DFT results

Formula	Space group	Theory	Minimum optical phonon frequency ω_min at the Γ point (imaginary modes negative) [cm⁻¹]	Relative permittivity εr (electronic contribution, averaged over directions)	Long-wavelength index of refraction (isotropic average)	experiment
delta-HAlO2	Pnnm, #58	PBE+D3(BJ)	-402.2	3.232	1.798	HAlO2 (phase not stated): refractive index = 1.65 (at 589 nm, mean index; made by steam hydration of Al2O3; neither diaspore nor boehmite)